{"formula": "ruthenium interstitial in amorphous Ta3N5", "case": "charge 0, mean over cells' lowest sites", "xc": "r²SCAN", "remark": "not checked against measurements; a learned potential made the glass; charge or spin leaves the guest in some cells; the glass settled further in some cells", "formation energy with μ_Ru = E(bulk Ru) [eV]": 0.59, "formation energy with μ_Ru set to the energy of an isolated Ru atom [eV]": -5.68}
{"formula": "titanium disilicide (TiSi2)", "sg": "Fddd, no. 70", "case": "tungsten substitutional on silicon (WSi), rich limits set by the pure elements or spontaneous vacancies, ignoring other compounds", "xc": "PBEsol on r²SCAN geometries", "remark": "not checked against measurements", "defect formation energy of dissolved W, Ti-rich chemical potentials, bulk W reference [eV]": 1.18, "defect formation energy of dissolved W, Si-rich chemical potentials, bulk W reference [eV]": 2.19}
{"formula": "molybdenum disilicide (MoSi2)", "sg": "I4/mmm, no. 139", "case": "zinc substitutional on silicon (ZnSi), rich limits set by the pure elements or spontaneous vacancies, ignoring other compounds", "xc": "r²SCAN", "remark": "not checked against measurements; may not be converged with the cell's size", "defect formation energy of dissolved Zn, Mo-rich chemical potentials, bulk Zn reference [eV]": 0.20, "defect formation energy of dissolved Zn, Si-rich chemical potentials, bulk Zn reference [eV]": 0.91}
{"formula": "tungsten carbide (WC)", "sg": "P-6m2, no. 187", "case": "silicon substitutional on carbon (SiC)", "xc": "r²SCAN", "remark": "not checked against measurements", "Si impurity formation energy, referenced to bulk Si and diamond [eV]": 3.66}
{"formula": "organosilicate glass (SiCOH) with two methyl groups to three Si (modelled as Si27C18O45H54)", "case": "one Xe atom, at one cell's lowest site, centred 3.21 Å from the nearest atom of the undisturbed glass, closest contact Xe to H 3.30 Å", "xc": "r²SCAN+rVV10", "remark": "not checked against measurements; the glass is a bond-switching model", "E_sol (vs. free gas, < 0 if bound) [eV]": -0.29, "zero-point correction to the dissolution energy [eV]": 0.01}
{"formula": "hydrogenated amorphous silicon nitride (SiN:H) with 20% H (modelled as Si44N62H26)", "case": "one Xe atom, at one cell's lowest site, centred 0.73 Å from the nearest atom of the undisturbed glass, closest contact Xe to H 2.42 Å", "xc": "r²SCAN+rVV10", "remark": "not checked against measurements; the glass is a bond-switching model; counted from a lower form of the glass", "E_sol (vs. free gas, < 0 if bound) [eV]": 0.78, "zero-point correction to the dissolution energy [eV]": 0.02}
{"formula": "ruthenium interstitial in amorphous La2Si2O7", "case": "charge +2, Fermi level at mid-gap, mean over cells' lowest sites", "xc": "r²SCAN", "remark": "not checked against measurements; a learned potential made the glass", "formation energy with μ_Ru = E(bulk Ru) [eV]": 2.75, "formation energy with μ_Ru set to the energy of an isolated Ru atom [eV]": -3.52}
{"formula": "hydrogenated amorphous silicon carbide (SiC:H) with 42% H (modelled as Si40C44H60)", "case": "one Ne atom, at one cell's lowest site, centred 2.13 Å from the nearest atom of the undisturbed glass, closest contact Ne to H 2.15 Å", "xc": "PBE0-D3(BJ) on r²SCAN+rVV10 geometries", "remark": "not checked against measurements; the glass is a bond-switching model", "E_sol (vs. free gas, < 0 if bound) [eV]": 0.07}
{"formula": "PtAl2", "sg": "Fm-3m", "case": "F trapped at a vacancy of Pt, F next to 2 Al, including the vacancy's formation, F taken from F2 gas, removed Pt referred to the pure element", "xc": "RPBE on rescaled r²SCAN geometries", "remark": "not checked against measurements", "energy of solution ΔE_sol (ZPE not included) [eV]": -0.03, "solution energy E_sol with r²SCAN ZPE [eV]": -0.01}
{"formula": "an extra W atom in amorphous Ta50Si20N30", "case": "relaxed from the largest voids, mean over sites", "xc": "PBEsol on r²SCAN geometries", "remark": "not checked against measurements; a learned potential made the glass; the glass settled further at some sites", "formation energy with μ_W = E(bulk W) [eV]": 0.80}
{"formula": "a-SiO2 after densification", "case": "one HF molecule, at one cell's lowest site, centred 2.47 Å from the nearest atom of the undisturbed glass, closest contact H to O 1.57 Å", "xc": "r²SCAN on r²SCAN+rVV10 geometries", "remark": "not checked against measurements; the glass is a bond-switching model", "E_sol (vs. free gas, < 0 if bound) [eV]": -0.29}
{"formula": "dititanium nitride (Ti2N)", "sg": "P4_2/mnm, no. 136", "case": "silicon substitutional on titanium (SiTi), rich limits set by the pure elements or spontaneous vacancies, ignoring other compounds", "xc": "RPBE on r²SCAN geometries", "remark": "not checked against measurements", "defect formation energy of dissolved Si, Ti-rich chemical potentials, bulk Si reference [eV]": 3.05, "defect formation energy of dissolved Si, N-rich chemical potentials, bulk Si reference [eV]": 1.27}
{"formula": "a-SiO2 with OH:Si = 1:6 (Si36O75H6 cell)", "case": "one N2 molecule, at one cell's lowest site, centred 3.08 Å from the nearest atom of the undisturbed glass, closest contact N to H 2.91 Å", "xc": "rev-vdW-DF2 on r²SCAN+rVV10 geometries", "remark": "not checked against measurements; the glass is a bond-switching model", "E_sol (vs. free gas, < 0 if bound) [eV]": -0.21}
{"formula": "NiSi", "sg": "Pnma", "case": "H trapped at a vacancy of Si, H next to 3 Ni, including the vacancy's formation, H taken from H2 gas, removed Si referred to the pure element", "xc": "r²SCAN+rVV10 on rescaled r²SCAN geometries", "remark": "not checked against measurements", "energy of solution ΔE_sol (ZPE not included) [eV]": 1.51, "solution energy E_sol with r²SCAN ZPE [eV]": 1.53}
{"formula": "a-BN (sp²)", "case": "one Ne atom, at one cell's lowest site, centred 3.01 Å from the nearest atom of the undisturbed glass, closest contact Ne to B 3.07 Å", "xc": "r²SCAN+rVV10", "remark": "not checked against measurements; the glass is a bond-switching model; bonds of the glass change; counted from a lower form of the glass", "E_sol (vs. free gas, < 0 if bound) [eV]": -0.19, "zero-point correction to the dissolution energy [eV]": 0.01}
{"formula": "an extra Ag atom in amorphous MoN", "case": "relaxed from the largest voids, mean over sites", "xc": "r²SCAN", "remark": "not checked against measurements; a learned potential made the glass", "formation energy with μ_Ag = E(bulk Ag) [eV]": 2.19}
{"formula": "a-Al2O3", "case": "one Ar atom, at one cell's lowest site, centred 2.3 Å from the nearest atom of the undisturbed glass, closest contact Ar to Al 2.47 Å", "xc": "r²SCAN+rVV10", "remark": "not checked against measurements; a learned potential made the glass", "E_sol (vs. free gas, < 0 if bound) [eV]": 1.72, "zero-point correction to the dissolution energy [eV]": 0.04}
{"formula": "lead interstitial in amorphous SiO2", "case": "charge +1, Fermi level at mid-gap, mean over cells' lowest sites", "xc": "PBEsol on r²SCAN geometries", "remark": "not checked against measurements; a learned potential made the glass", "formation energy with μ_Pb = E(bulk Pb) [eV]": 1.96, "formation energy with μ_Pb set to the energy of an isolated Pb atom [eV]": -1.38}
{"formula": "titanium (Ti)", "sg": "P6_3/mmc, no. 194", "case": "bound vacancy–carbon pair, C next to 6 Ti, including the vacancy's formation, C taken from CH4 with release of H2", "xc": "RPBE on rescaled r²SCAN geometries", "remark": "not checked against measurements; a site further from the vacancy may bind it more", "energy of solution ΔE_sol (ZPE not included) [eV]": 1.82, "solution energy E_sol with r²SCAN ZPE [eV]": 1.28}
{"formula": "isolated Cu atom dissolved in borosilicate glass (B/Si = 4/15)", "case": "charge -1, Fermi level at mid-gap, mean over cells' lowest sites", "xc": "DD-PBE0 on r²SCAN geometries", "remark": "not checked against measurements; the glass is a bond-switching model", "formation energy with μ_Cu set to the energy of an isolated Cu atom [eV]": 3.05}
{"formula": "a-Si4O5N2", "case": "one N2 molecule, at one cell's lowest site, centred 2.75 Å from the nearest atom of the undisturbed glass, closest contact N to O 2.72 Å", "xc": "rev-vdW-DF2 on r²SCAN+rVV10 geometries", "remark": "not checked against measurements; a learned potential made the glass", "E_sol (vs. free gas, < 0 if bound) [eV]": -0.04}
{"formula": "copper interstitial in amorphous HfSiO4", "case": "charge +2, Fermi level at mid-gap, mean over cells' lowest sites", "xc": "r²SCAN+rVV10 on r²SCAN geometries", "remark": "not checked against measurements; a learned potential made the glass", "formation energy with μ_Cu = E(bulk Cu) [eV]": 1.78, "formation energy with μ_Cu set to the energy of an isolated Cu atom [eV]": -2.35}
{"formula": "amorphous SiBCN containing 8 atomic percent hydrogen (modeled as Si28B24N54C8H10)", "case": "one H2 molecule, at one cell's lowest site, centred 2.39 Å from the nearest atom of the undisturbed glass, closest contact H to H 2.31 Å", "xc": "r²SCAN on r²SCAN+rVV10 geometries", "remark": "not checked against measurements; the glass is a bond-switching model; for the intact gas, which may also react with the glass", "E_sol (vs. free gas, < 0 if bound) [eV]": -0.06}
{"formula": "purple plague (AuAl2)", "sg": "Fm-3m, no. 225", "case": "Cl at a vacancy trap on the Au sublattice, Cl next to 8 Al, including the vacancy's formation, Cl taken from HCl with release of H2, removed Au referred to the pure element", "xc": "r²SCAN", "remark": "not checked against measurements", "energy of solution ΔE_sol (ZPE not included) [eV]": 3.40}
{"formula": "AlTiN2", "sg": "I4_1/amd, no. 141", "case": "copper substitutional on nitrogen (CuN), an ordered alloy", "xc": "optB86b-vdW on r²SCAN geometries", "remark": "not checked against measurements", "solution energy of Cu relative to bulk Cu and N2 [eV]": 7.99}
{"formula": "tantalum (Ta)", "sg": "Im-3m, no. 229", "case": "manganese interstitial (Mn_{i})", "xc": "RPBE on r²SCAN geometries", "remark": "not checked against measurements", "heat of solution of Mn from bulk manganese [eV]": 2.90}
{"formula": "dimolybdenum nitride (Mo2N)", "sg": "I4_1/amd, no. 141", "case": "cobalt substitutional on molybdenum (CoMo), rich limits set by the pure elements or spontaneous vacancies, ignoring other compounds", "xc": "optB86b-vdW on r²SCAN geometries", "remark": "not checked against measurements; the host's order may not be its lowest; the perfect host can distort, which makes this less sure; may not be converged with the cell's size", "defect formation energy of dissolved Co, Mo-rich chemical potentials, bulk Co reference [eV]": 0.25, "defect formation energy of dissolved Co, N-rich chemical potentials, bulk Co reference [eV]": 0.00}
{"formula": "silver (Ag)", "sg": "Fm-3m, no. 225", "case": "hydrogen interstitial (H_{i}), most stable site, H taken from H2 gas", "xc": "PBEsol on rescaled r²SCAN geometries", "energy of solution ΔE_sol (ZPE not included) [eV]": 0.41, "solution energy E_sol with r²SCAN ZPE [eV]": 0.37}
{"formula": "interstitial Cu in low-density vitreous SiO2", "case": "charge +1, Fermi level at mid-gap, mean over cells' lowest sites", "xc": "DD-PBE0 on r²SCAN geometries", "remark": "not checked against measurements; the glass is a bond-switching model", "formation energy with μ_Cu set to the energy of an isolated Cu atom [eV]": -2.15}
{"formula": "rhodium silicide (RhSi)", "sg": "Pnma, no. 62", "case": "N at a vacancy trap on the Si sublattice, N next to 2 Si and 3 Rh, including the vacancy's formation, N taken from NH3 with release of H2, removed Si referred to the pure element", "xc": "r²SCAN+rVV10 on rescaled r²SCAN geometries", "remark": "not checked against measurements", "energy of solution ΔE_sol (ZPE not included) [eV]": 5.00, "solution energy E_sol with r²SCAN ZPE [eV]": 4.55}
{"formula": "TiN", "sg": "Fm-3m", "case": "Pt on Ti's site", "xc": "PBEsol on r²SCAN geometries", "remark": "not checked against measurements", "dissolution energy of Pt with elemental bulk Pt and Ti as reference states [eV]": 7.60}
{"formula": "NiAl", "sg": "Pm-3m", "case": "Na on Ni's site, rich limits set by the pure elements or spontaneous vacancies, ignoring other compounds", "xc": "optB86b-vdW on r²SCAN geometries", "remark": "not checked against measurements", "defect formation energy of dissolved Na, Ni-rich chemical potentials, bulk Na reference [eV]": 3.23, "defect formation energy of dissolved Na, Al-rich chemical potentials, bulk Na reference [eV]": 2.17}